Calculated properties

Within CCSD(T)//ωB97X-D3(BJ), the gas-phase oxidative addition IrCl3 + SiH2Cl2 → Ir(SiH2Cl)Cl4 (remark: the same calculation in ωB97M-V missed its lab check on transition metals' reaction enthalpies; a species has a lower, rearranged form; strong spin-orbit coupling is left out; an atom bridges the metal and another atom in the product) is found to have a ΔrH(298 K) of -19.6 kJ/mol.
The Li_Ga–Li_Ga center in β-gallium oxide [C2/m] (charge -1, spin 1/2, on the Ga site with 4 O at a mean 1.84 Å and the Ga site with 4 O at a mean 1.84 Å, about C2 symmetry, nucleus: Ga with 4 O at 1.83 to 1.86 Å, 1.84 Å from the atom with the most spin, mean of 2 alike) was studied in HSE06, where its ⁶⁹Ga quadrupolar coupling constant CQ equals -15.0 MHz, its asymmetry parameter η equals 0.56, its spin density integrated over the atom's Voronoi cell equals -0.004 electrons, its PAW-sphere s spin population of the atom equals -0.004 electrons, its PAW-sphere p spin population of the atom equals -0.005 electrons and its d-orbital spin population in the atom's PAW sphere equals 0.004 electrons.
an Zn atom inserted into amorphous ZrB2 (relaxed from the largest voids, mean over sites) was studied in r2SCAN (remark: this method missed its lab check; a learned potential made the glass; single hops understate the barrier to diffusion), where its minimum single-hop barrier equals 1.87 eV and its solution energy at the easiest hop's saddle against bulk Zn equals 2.48 eV.
Within HSE06 ΔSCF on r²SCAN+rVV10 geometries, a Cl atom (in Cl3Ti; bonded to Ti, and to 2 Hf of the surface) of the adsorbed product of the step TiCl3* → TiCl2* + Cl* (earlier: TiCl4 dissociates at its bond to Cl) on HfO2(-111) (monoclinic, clean surface) (coverage 0.76 per nm²) (remark: not checked against measurements; the product may have lower forms) is found to have a Cl 2p3/2 binding energy minus that of Cl bonded to Ti in gaseous TiCl4 of -2.26 eV.
the gas-phase reaction MoO2BrI + HI → MoO2I2 + HBr was studied in CCSD(T)//ωB97X-D3(BJ) (remark: the same calculation in ωB97M-V missed its lab check on activation energies; its basis overbinds saddles with such heavy atoms, so the barrier is probably too low), where its ΔH‡(298 K) relative to separated reactants on the singlet surface equals 47.9 kJ/mol.
Within r²SCAN+rVV10//rev-vdW-DF2, the dissociation of adsorbed HI into adsorbed H and I on Mo(110) with 2.7 preadsorbed CH2CHCH2 per nm² (1.12 nm² cell) (remark: the same calculation in rev-vdW-DF2 missed its lab check on clean surfaces' barriers; the clean surface was searched harder than the layer; the clean surface's value is doubtful) is found to have a difference in gas-referenced transition-state energy between the covered and clean surfaces (covered − clean) of 0.49 eV.
The etch step (*Si)Si(OH)3 + H(g) → *Si• + SiH(OH)3(g) (H• breaking the last Si-Si back bond) on H-covered Si(111) with one adatom bound to each topmost Si (1.15 nm² cell) was studied in HSE06-D3(BJ)//r²SCAN+rVV10 (remark: this method missed its lab check on barriers; a lower path may exist; a state is metallic, and so sensitive to the k-mesh; its electronic state is in doubt; semilocal DFT tends to lower or remove radicals' barriers), where its TS energy relative to isolated reactants equals 0.80 eV.
Within a mean-field microkinetic model on r²SCAN+rVV10//rev-vdW-DF2 (worse than guessing on published processes), iridium thermal ALD on an Ir(100) substrate with [Ir(Cp)(cod)] as precursor and O3 and H2 as first and second co-reactants (doses: 10 Pa for 2 s then 100 Pa for 10 s then 100 Pa for 10 s, with 5 s purges, cod: 1,5-cyclooctadiene) (remark: this model missed its lab check; the model has no sink for the precursor's carbon, so any that stays limits growth; no sign that the precursor is stable) is found to have a top of the ALD temperature window over a 50 to 400 °C sweep of 400 °C.